Computed values

| crystal | symmetry | system | theory | result |
|---|---|---|---|---|
| CuMg2InS4 | I-42m | (110) surface, ending in CuInS2 over S, from the bulk band edges | r²SCAN | ionisation energy 5.67 eV |
| Al$_5$Co$_6$Sc | Cmmm, No. 65 | (021) slab, top layer Co, then Al, Co and Al | r²SCAN | electron work function 4.35 eV |
| ordered CdTe$_{0.5}$Se$_{0.5}$ | I-42d, No. 122 | (110) slab, top layer Cd, then TeSe, from the bulk band edges | HSE06 | electron affinity χ 4.49 eV |
| NaAu(CN$_3$S$_2$)$_2$·3H$_2$O | P-1, No. 2 | (010) slab, top layer H, then H and O | r2SCAN+rVV10 | surface energy per unit area 0.23 J/m² |